Calculations on the (10-10) facet of tin carbide (SnC) (space group #186) (H-terminated 12.3 Å slab) with HSEsol yield an electron affinity of 2.52 eV.
Calculations on the (100) facet of CdZnTe2 (space group #31) (9.0 Å thick layer) with BLYP+D3(BJ) yield an electron affinity of 3.10 eV.
Calculations on the (11-20) facet of Ga2AlAs2Sb (space group #156) (8.2 Å thick layer) with DFT-LDA yield an electron affinity of 4.26 eV.
Calculations on the (100) facet of In2GaP3 (space group #119) (4.0 Å thick layer) with PBE+D3(BJ) yield an electron affinity of 3.80 eV.
Calculations on the (001) facet of rutile-type rhodium dioxide (6.2 Å thick layer) with DFT (PBE) yield an electron affinity of 5.23 eV.
Calculations on a two-dimensional (2D) nanosheet of Sc2SeTe2 with HSE03 yield an electron affinity of 4.44 eV.
With vdW-DF2, we obtain for a two-dimensional (2D) nanosheet of r-boron nitride (number of layers: 2) (remark: doubtful) an electron affinity of 1.46 eV. In experiments on BN (cubic, F-43m), the electron affinity is -0.3 eV.
With r²SCAN+D3(BJ), we obtain for a two-dimensional (2D) nanosheet of cadmium chloride (CdCl2) (space group #115) (1L) an electron affinity of 4.09 eV.
Calculations on the (110) facet of rocksalt scandium nitride (space group #225) (6.3 Å thick layer) with DFT (PBEsol) yield an electron affinity of 2.62 eV.
With DFT (PBE), we obtain for the (10-10) facet of 2H-LiNbS2 (11.5 Å thick layer) an electron affinity of 4.47 eV.
With DFT (PBEsol), we obtain for the (11-20) facet of HgZnSe2 (space group #160) (8.3 Å thick layer) an electron affinity of 4.49 eV.
With HSE06@PBE, we obtain for the (010) facet of lithium metaborate (LiBO2) (space group #14) (4.4 Å thick layer) an electron affinity of 1.67 eV.